First-principles data

CuVO4 (C2/c) was studied in r2SCANh, where its formation energy equals -1.58 eV/atom. Heusler LiIrGa2 was studied in LDA, where its shear modulus equals 44 GPa and its Young's modulus equals 121 GPa. the (013) Nb2N3 surface (Pnma) was studied in LDA, where its surface energy equals 1.98 J/m2. Ca4Ga2PaTaO12 (P-1) was studied in r²SCAN, where its formation energy equals -3.10 eV/atom. BeB6C (C2/m) was studied in r²SCAN, where its shear modulus equals 174 GPa and its Young's modulus equals 420 GPa. La5CoS4 (I4/m) was studied in r²SCAN, where its density equals 5.62 g/cm³, its energy above competing phases equals 67 meV/atom, its cohesive energy equals 5.52 eV/atom and its states at Fermi level equals 0.53 per eV per atom. Zr3As3Te (I-43m) was studied in r²SCAN, where its calculated band gap equals 0.00 eV. Within r²SCAN, Zr5Ir3Au7 (I4mm) is found to have a formation energy of -0.67 eV/atom.